Computed values

With rev-vdW-DF2, we obtain for the θ-CuAl$_{2}$(001) slab with one In atom substituted at the Cu site 1.0 Å below its Al-terminated surface (In displaced from the lattice site after relaxation) a vertical offset of In above the highest atoms of the clean substrate of 1.09 angstrom, an In displacement from the ideal lattice site of 2.07 angstrom, a shortest In–Al distance of 2.75 angstrom, a q$_{Bader}$(In) of -0.57 e and a maximum displacement of the host atoms of 0.33 angstrom.